compound  system  method  distance of the lithium atom from its nominal lattice position [angstrom]
ZB InAs  substitutional Li on the In site (Li_In), q = -2  DFT-r2SCAN  0.00
ZB InP  substitutional Li on the In site (Li_In), q = -2  DFT-r2SCAN  0.00
bixbyite In2O3  substitutional Li on the In site (Li_In), In site with C2 symmetry, charge state -2  DFT-r2SCAN  0.14